First-principles data

| Compound | Symmetry | Method | Volume [Å3/atom] |
|---|---|---|---|
| V3TaSi3Ge | Pm, no. 6 | vdW-DF-cx | 14.1 |